Task: estimate the r²SCAN+rVV10 result for PbFCl-type CaBrF [P4/nmm].
Answer: volume 20 Å³/atom

Task: estimate the r²SCAN+rVV10 result for C₂₀H₂₄N₂O₁₀ [P-1].
Answer: volume 8 Å³/atom

Task: estimate the r2SCAN result for Pd₂La₅O₁₂ [C2/m].
Answer: volume 15 Å³/atom

Task: estimate the r2SCAN result for MnNi7 [Fm-3m].
Answer: volume 11 Å³/atom